First-principles data

Compound & Symmetry & System & Method & Remark & Result \\
\hline
monoclinic C2GeSi3 & #8 & - & DFT-r2SCAN & - & mean atomic volume 14 A^3/atom \\
hexagonal B6ScW2 & #191 & - & PET-OMat-S (machine-learned potential) & - & bulk modulus 261 GPa \\
MoPtSe4 & P-6m2 & - & DFT (LDA) & - & mean density of states in a window of roughly ±0.2 eV centred on E_F 0.518 states/eV per atom \\
rhombohedral Al2Ga3P2Sb3 & #160 & - & rev-vdW-DF2 & doubtful: it includes the strain energy of another functional's geometry & formation energy from the elements -0.3 eV atom⁻¹ \\
orthorhombic Be3CdS3Se & #25 & - & MACE-MPA-0 (machine-learned potential) & - & mean atomic volume 18 A^3/atom \\
rhombohedral Pb2S3SeZn2 & #160 & - & PET-OMAD-S (machine-learned potential) & - & mean atomic volume 26 A^3/atom \\
Al4SbP3 & Amm2 & - & GFN1-xTB (tight binding) & - & mean atomic volume 22 A^3/atom \\
tetragonal GaIrMg & #107 & +2% equibiaxial strain in (001) & BLYP & - & lowest optical phonon frequency at Γ (imaginary shown as negative) 130.8 cm-1 \\
trigonal Mo3Nb4Ti2 & #164 & - & DFT-PBEsol & - & mean density of states in a window of roughly ±0.2 eV centred on E_F 1.154 states/eV per atom; Voigt–Reuss–Hill shear modulus 47.88 GPa; Hill Young's modulus E_H 132.8 GPa; elastic constant C11 250.6 GPa; elastic constant C12 157.5 GPa; elastic constant C13 169.6 GPa \\
scheelite-type AsLaO4 & - & - & DFT-PBEsol & - & elastic constant C33 188.4 GPa; elastic constant C44 54.71 GPa; ν_H 0.333; v_L (polycrystal) 5.946 km/s; S-wave velocity of the polycrystalline material 2.978 km/s; elastic-constant Debye temperature T_D 421.1 K \\
rhombohedral La2MgO6Zr & #146 & - & DFT-HSE06 & - & computed VBM–CBM gap 6.2 eV \\
rhombohedral GeSe2Zn & #160 & - & r²SCAN+rVV10 & - & formation energy from the elements -0.4 eV atom⁻¹ \\
orthorhombic AuBiNa2 & #63 & - & DFT-PBEsol & without LO-TO splitting & ω_max(Γ) 184 cm-1 \\
tetragonal CdS4Sn3 & #123 & - & DFT-HSE06 & - & lowest optical phonon frequency at Γ (imaginary shown as negative) -97.10 cm-1 \\
Cu5In & P-62m & - & DFT-PBEsol & - & lattice constant a 4.574 Å; lattice parameter c 4.252 Å; mass density 9.323 g cm⁻³; average nearest-neighbor distance 2.572 Å \\
rhombohedral BaCu2Mg & #160 & - & SOGGA & - & (ρλ)_ab 14.52 10⁻¹⁶ Ω m²; out-of-plane (c-axis) ρλ product 25.81 10⁻¹⁶ Ω m² \\
monoclinic CrIn2N3Y6 & #12 & - & SOGGA & - & mean atomic volume 20 A^3/atom \\
trigonal HfMnSb2 & #164 & - & PBEsol+DMFT & - & largest persistent d-electron local moment in the paramagnet 3.653 μ_B; maximum short-time (τ = 0) d-shell moment 3.779 μ_B \\
orthorhombic In2NP & #25 & - & DFT-r2SCAN & - & lowest optical phonon frequency at Γ (imaginary shown as negative) 52.81 cm-1 \\
tetragonal NZr2 & #141 & - & DFT-HSE06 & - & computed VBM–CBM gap 0.0 eV \\
BeCdO2 & Pmc21 & - & DFT-r2SCAN & without LO-TO splitting & ω_max(Γ) 805 cm-1 \\
rhombohedral F6MoNi & #148 & - & WC & - & mean atomic volume 13 A^3/atom \\
CdAsS2Br & C2/m & - & DFT-r2SCAN & doubtful & mean clamped-ion dielectric constant 7.329; direction-averaged n(0) 2.707 \\
monoclinic CdMg2N2 & #12 & - & SevenNet-l3i5 (machine-learned potential) & - & lowest optical phonon frequency at Γ (imaginary shown as negative) 53.91 cm-1 \\